Simulation summary

amorphous Ga-Zn oxide (Ga:Zn = 2:1), Ga atom (bonded to 4 O; 3.29 Å from the defect) at an O vacancy holding two H (charge +2; as one H on metal and a hydroxyl; the missing O was bonded to 2 Ga and 1 Zn; nearest metals Zn at 1.7 Å, Ga at 1.8 Å, Ga at 3.1 Å, Ga at 3.3 Å and Ga at 3.3 Å); r2SCAN (remark: not checked against measurements; a learned potential made the glass; includes a lasting rearrangement of the glass; without the cell's charged background, about 0.2 eV higher per unit of positive charge; with the core hole its sign may differ); initial-state Ga 1s binding energy relative to the average for gallium in the defect-free film -0.34 eV; initial-state Ga 1s core-level binding energy shift relative to the same atom in the defect-free structure 0.09 eV
Ga-Zn-O in the amorphous phase (Ga:Zn at. ratio 5:1), Ga atom (with a share of the trapped electrons; neighbours O at 1.86, 1.90 and 1.95 Å; nearest metal Ga at 2.46 Å; 1.48 Å from the defect) at an O vacancy with one H 2.1 Å away (charge -1; as H on metal; the missing O was bonded to 3 Ga; the metals nearest to the vacant site are Ga at 1.5 Å, Ga at 1.7 Å, Ga at 2.5 Å, Ga at 3.5 Å and Zn at 3.5 Å); r2SCAN (remark: not checked against measurements; a learned potential made the glass; metals trap two of the electrons; without the cell's charged background, about 0.2 eV higher per unit of positive charge; with the core hole its sign may differ); initial-state Ga 1s binding energy relative to the average for gallium in the defect-free film -0.15 eV; initial-state Ga 1s core-level binding energy shift relative to the same atom in the defect-free structure -0.13 eV
amorphous mixed oxide of indium, gallium and zinc in the atomic proportions 10:1:1, Ga atom (bonded to 4 O; 2.94 Å from the defect) at interstitial H (charge -1; as a hydroxyl; nearest metals In at 2.4 Å, In at 2.7 Å, In at 2.8 Å, Ga at 2.9 Å and In at 3.4 Å); r2SCAN (remark: not checked against measurements; a learned potential made the glass; the structure isn't a minimum in HSE06; it may ionize in a larger cell; metals trap two of the electrons, and in HSE06 such forms are almost never as stable as charge +1; includes a lasting rearrangement of the glass; without the cell's charged background, about 0.2 eV higher per unit of positive charge; with the core hole its sign may differ); initial-state Ga 1s binding energy relative to the average for gallium in the defect-free film -0.10 eV; initial-state Ga 1s core-level binding energy shift relative to the same atom in the defect-free structure 0.03 eV
In-Ga-O in the amorphous phase (In:Ga at. ratio 1:2), Ga atom (bonded to 5 O; 3.55 Å from the defect) at interstitial H (charge -1; as H on metal; nearest metals Ga at 1.7 Å, In at 1.9 Å, Ga at 3.1 Å, Ga at 3.2 Å and In at 3.2 Å); r2SCAN (remark: not checked against measurements; a learned potential made the glass; usually not the lowest form at this charge; includes a lasting rearrangement of the glass; without the cell's charged background, about 0.2 eV higher per unit of positive charge; with the core hole its sign may differ); initial-state Ga 1s binding energy relative to the average for gallium in the defect-free film -0.25 eV; initial-state Ga 1s core-level binding energy shift relative to the same atom in the defect-free structure 0.03 eV
amorphous mixed oxide of indium, gallium and zinc in the atomic proportions 1:3:2, Ga atom (bonded to 4 O; 3.65 Å from the defect) at interstitial H (charge -1; as a hydroxyl; nearest metals Zn at 2.7 Å, Ga at 2.7 Å, Ga at 2.9 Å, In at 2.9 Å and Ga at 3.2 Å); r2SCAN (remark: not checked against measurements; a learned potential made the glass; metals trap two of the electrons, and in HSE06 such forms are almost never as stable as charge +1; without the cell's charged background, about 0.2 eV higher per unit of positive charge; with the core hole its sign may differ); initial-state Ga 1s binding energy relative to the average for gallium in the defect-free film 0.67 eV; initial-state Ga 1s core-level binding energy shift relative to the same atom in the defect-free structure 0.08 eV
Ga-Zn-O in the amorphous phase (Ga:Zn at. ratio 1:1), Ga atom (bonded to 4 O; 3.16 Å from the defect) at interstitial H (charge -1; as H on metal; nearest metals Zn at 1.7 Å, Zn at 1.8 Å, Ga at 3.0 Å, Ga at 3.1 Å and Ga at 3.1 Å); r2SCAN (remark: not checked against measurements; a learned potential made the glass; usually not the lowest form at this charge; without the cell's charged background, about 0.2 eV higher per unit of positive charge; with the core hole its sign may differ); initial-state Ga 1s binding energy relative to the average for gallium in the defect-free film -0.61 eV; initial-state Ga 1s core-level binding energy shift relative to the same atom in the defect-free structure -0.17 eV
amorphous mixed oxide of indium, gallium and zinc in the atomic proportions 1:4:1, Ga atom (bonded to 4 O; to 5 O without the defect; 2.79 Å from the defect) at interstitial H (charge -1; as a hydroxyl; nearest metals Ga at 2.2 Å, Ga at 2.7 Å, Ga at 2.7 Å, Ga at 2.8 Å and In at 3.0 Å); r2SCAN (remark: not checked against measurements; a learned potential made the glass; metals trap two of the electrons, and in HSE06 such forms are almost never as stable as charge +1; includes a lasting rearrangement of the glass; without the cell's charged background, about 0.2 eV higher per unit of positive charge; with the core hole its sign may differ); initial-state Ga 1s binding energy relative to the average for gallium in the defect-free film -0.07 eV; initial-state Ga 1s core-level binding energy shift relative to the same atom in the defect-free structure 0.07 eV
amorphous Ga2O3, Ga atom (bonded to 4 O; 3.95 Å from the defect) at an O vacancy (charge +2; the missing O was bonded to 4 Ga; nearest metals Ga at 2.1 Å, Ga at 2.2 Å, Ga at 2.3 Å, Ga at 2.5 Å and Ga at 3.4 Å); r2SCAN (remark: not checked against measurements; a learned potential made the glass; without the cell's charged background, about 0.2 eV higher per unit of positive charge; with the core hole its sign may differ); initial-state Ga 1s binding energy relative to the average for gallium in the defect-free film 0.57 eV; initial-state Ga 1s core-level binding energy shift relative to the same atom in the defect-free structure 0.19 eV
Ga-Zn-O in the amorphous phase (Ga:Zn at. ratio 1:2), Ga atom (bonded to 4 O; 2.53 Å from the defect) at interstitial H (charge -1; as a hydroxyl; nearest metals Ga at 2.4 Å, Ga at 2.5 Å, Zn at 2.8 Å, Ga at 2.8 Å and Zn at 3.3 Å); r2SCAN (remark: not checked against measurements; a learned potential made the glass; it may ionize in a larger cell; metals trap two of the electrons, and in HSE06 such forms are almost never as stable as charge +1; includes a lasting rearrangement of the glass; without the cell's charged background, about 0.2 eV higher per unit of positive charge; with the core hole its sign may differ); initial-state Ga 1s binding energy relative to the average for gallium in the defect-free film 0.05 eV; initial-state Ga 1s core-level binding energy shift relative to the same atom in the defect-free structure 0.05 eV
In-Ga-O in the amorphous phase (In:Ga at. ratio 1:5), Ga atom (bonded to 4 O; 3.84 Å from the defect) at an O vacancy holding one H (charge -1; as H on metal; the missing O was bonded to 3 Ga; nearest metals Ga at 2.0 Å, Ga at 2.2 Å, Ga at 2.2 Å, Ga at 3.4 Å and In at 3.5 Å); r2SCAN (remark: not checked against measurements; a learned potential made the glass; it may ionize in a larger cell; metals trap two of the electrons, and in HSE06 such forms are almost never as stable as charge +1; without the cell's charged background, about 0.2 eV higher per unit of positive charge; with the core hole its sign may differ); initial-state Ga 1s binding energy relative to the average for gallium in the defect-free film 0.27 eV; initial-state Ga 1s core-level binding energy shift relative to the same atom in the defect-free structure -0.01 eV
amorphous mixed oxide of indium, gallium and zinc in the atomic proportions 3:1:1, Ga atom (with a share of the trapped electrons; neighbours O at 1.84, 1.84 and 1.89 Å; nearest metal In at 2.74 Å; 1.67 Å from the defect) at an O vacancy with one H 3.6 Å away (charge -1; as H on metal; the missing O was bonded to 3 In; the metals nearest to the vacant site are Ga at 1.7 Å, In at 1.7 Å, In at 2.3 Å, In at 3.1 Å and In at 3.1 Å); r2SCAN (remark: not checked against measurements; a learned potential made the glass; it may ionize in a larger cell; metals trap two of the electrons, and in HSE06 such forms are almost never as stable as charge +1; without the cell's charged background, about 0.2 eV higher per unit of positive charge; with the core hole its sign may differ); initial-state Ga 1s binding energy relative to the average for gallium in the defect-free film -0.14 eV; initial-state Ga 1s core-level binding energy shift relative to the same atom in the defect-free structure 0.15 eV
amorphous mixed oxide of indium, gallium and zinc in the atomic proportions 1:3:6, Ga atom (with a share of the trapped electrons; neighbours O at 1.88, 1.88 and 1.95 Å; nearest metal Ga at 2.43 Å; 2.11 Å from the defect) at an O vacancy holding one H (charge -1; as H on metal; the missing O was bonded to 1 Ga and 3 Zn; nearest metals Zn at 1.9 Å, Zn at 2.0 Å, Ga at 2.1 Å, Zn at 2.7 Å and Ga at 2.8 Å); r2SCAN (remark: not checked against measurements; a learned potential made the glass; metals trap two of the electrons, and in HSE06 such forms are almost never as stable as charge +1; without the cell's charged background, about 0.2 eV higher per unit of positive charge; with the core hole its sign may differ); initial-state Ga 1s binding energy relative to the average for gallium in the defect-free film 0.04 eV; initial-state Ga 1s core-level binding energy shift relative to the same atom in the defect-free structure -0.05 eV
amorphous In-Ga oxide (In:Ga = 1:1), Ga atom (bonded to 4 O; 3.67 Å from the defect) at an O vacancy holding one H (charge -1; as H on metal; the missing O was bonded to 2 In and 1 Ga; nearest metals Ga at 1.9 Å, In at 2.3 Å, In at 2.5 Å, In at 3.6 Å and Ga at 3.7 Å); r2SCAN (remark: not checked against measurements; a learned potential made the glass; it may ionize in a larger cell; metals trap two of the electrons, and in HSE06 such forms are almost never as stable as charge +1; without the cell's charged background, about 0.2 eV higher per unit of positive charge; with the core hole its sign may differ); initial-state Ga 1s binding energy relative to the average for gallium in the defect-free film -0.08 eV; initial-state Ga 1s core-level binding energy shift relative to the same atom in the defect-free structure -0.01 eV
amorphous mixed oxide of indium, gallium and zinc in the atomic proportions 2:3:1, Ga atom (bonded to 4 O; 3.46 Å from the defect) at interstitial H (charge -1; as a hydroxyl; nearest metals In at 2.3 Å, Ga at 2.5 Å, Ga at 2.6 Å, Ga at 2.7 Å and Zn at 3.0 Å); r2SCAN (remark: not checked against measurements; a learned potential made the glass; metals trap two of the electrons, and in HSE06 such forms are almost never as stable as charge +1; includes a lasting rearrangement of the glass; without the cell's charged background, about 0.2 eV higher per unit of positive charge; with the core hole its sign may differ); initial-state Ga 1s binding energy relative to the average for gallium in the defect-free film -0.07 eV; initial-state Ga 1s core-level binding energy shift relative to the same atom in the defect-free structure -0.15 eV
amorphous mixed oxide of indium, gallium and zinc in the atomic proportions 1:1:4, Ga atom (bonded to 4 O; 2.56 Å from the defect) at interstitial H (charge -1; as a hydroxyl; nearest metals Ga at 2.4 Å, Ga at 2.6 Å, Ga at 2.6 Å, Zn at 2.7 Å and Zn at 2.8 Å); r2SCAN (remark: not checked against measurements; a learned potential made the glass; it may ionize in a larger cell; metals trap two of the electrons, and in HSE06 such forms are almost never as stable as charge +1; includes a lasting rearrangement of the glass; without the cell's charged background, about 0.2 eV higher per unit of positive charge; with the core hole its sign may differ); initial-state Ga 1s binding energy relative to the average for gallium in the defect-free film -0.04 eV; initial-state Ga 1s core-level binding energy shift relative to the same atom in the defect-free structure -0.09 eV
amorphous mixed oxide of indium, gallium and zinc in the atomic proportions 3:2:1, Ga atom (bonded to 6 O; 3.74 Å from the defect) at an O vacancy holding one H (charge -1; as H on metal; the missing O was bonded to 2 In, 1 Ga and 1 Zn; nearest metals Ga at 1.9 Å, Zn at 2.1 Å, In at 2.2 Å, In at 2.4 Å and In at 3.6 Å); r2SCAN (remark: not checked against measurements; a learned potential made the glass; it may ionize in a larger cell; metals trap two of the electrons, and in HSE06 such forms are almost never as stable as charge +1; without the cell's charged background, about 0.2 eV higher per unit of positive charge; with the core hole its sign may differ); initial-state Ga 1s binding energy relative to the average for gallium in the defect-free film -0.26 eV; initial-state Ga 1s core-level binding energy shift relative to the same atom in the defect-free structure -0.13 eV